initially bare Mo(211), after adsorbing 12.4 Br per nm², 0.97 nm² cell by r²SCAN+rVV10 (remark: a rebuilt layer, which a real surface needn't reach; r2SCAN+rVV10's magnetism here may be an artefact; this method missed its lab check on level shifts) => work function 5.99 eV, change in work function from the unmodified surface 1.79 eV
an adlayer of atomic C on Al/Cu-terminated θ-CuAl2(101), 1.41 nm² cell by rev-vdW-DF2 (remark: the surface itself rearranges; may be far too high, as forms that rebuild the surface were set aside) => work function (8.5 per nm²) 4.10 eV, mean Bader charge per adsorbate (8.5 per nm²) -2.55 e